Calculated properties

When the (11-20) surface of Nb3VGa2C2 (P3m1) (6.1 Å film) is calculated with MACE-MPA-0 (machine-learned potential), the surface energy σ is 2.20 J/m^2. We ran PET-MAD-S 1.6 (machine-learned potential) on W4Mo5 (110) (I4/mmm) (13.3 Å film) and found that its surface energy σ is 3.16 J/m^2. We ran PET-OMat-S (machine-learned potential) on ordered GaP0.6As0.4 (100) (C2) (17.5 Å film) and found that its surface energy σ is 0.98 J/m^2. We ran BEEF-vdW on BaMg2Au (001) (Cmcm) (16.8 Å film) (remark: doubtful: it includes the strain energy of another functional's geometry) and found that its surface energy σ is 0.66 J/m^2. When Sc4RhCu2Ga (10-10) (R-3m) (5.3 Å film) is calculated with DFT (PBEsol), the surface energy σ is 1.64 J/m^2. We ran r2SCAN+D3(BJ)-ATM+SOC on TaNbWSi6 (100) (Fmm2) (6.9 Å film) (remark: doubtful: it includes the strain energy of another functional's geometry) and found that its surface energy σ is 2.48 J/m^2. When the (010) surface of FeAsSe (P21/c) (8.7 Å film) is calculated with DFT (PBEsol), the surface energy σ is 1.31 J/m^2. We ran r2SCAN meta-GGA on the (001) surface of LiGaSi2O6 (C2/c) (7.4 Å film) and found that its surface energy σ is 1.57 J/m^2. When the (110) surface of VNiGe (P21/m) (11.3 Å film) is calculated with DFT-LDA (remark: doubtful: it includes the strain energy of another functional's geometry), the surface energy σ is 2.50 J/m^2. When Rh4PdAl5 (110) (P4/mmm) (6.3 Å film) is calculated with SG4 (remark: doubtful: it includes the strain energy of another functional's geometry), the surface energy σ is 2.10 J/m^2. We ran r2SCAN meta-GGA on RuB (010) (Immm) (7.4 Å film) and found that its surface energy σ is 3.25 J/m^2. We ran HSE12s on the (101) surface of W3RuIr2 (P4/mmm) (5.4 Å film) (remark: doubtful: it includes the strain energy of another functional's geometry) and found that its surface energy σ is 3.34 J/m^2. We ran MACE-MPA-0 (machine-learned potential) on Hf3CSb (100) (Cmcm) (7.0 Å film) and found that its surface energy σ is 1.91 J/m^2. We ran HSE06 hybrid DFT on ordered Zr0.6Ti0.4N (010) (Immm) (8.9 Å film) (remark: doubtful: it includes the strain energy of another functional's geometry) and found that its surface energy σ is 1.46 J/m^2. When Cr2MnZnF8 (100) (C2/m) (10.2 Å film) is calculated with r2SCAN meta-GGA (remark: not the ground state), the surface energy σ is 0.68 J/m^2. We ran r2SCAN meta-GGA on Au3AgIn5 (100) (I-4m2) (9.2 Å film) and found that its surface energy σ is 0.68 J/m^2.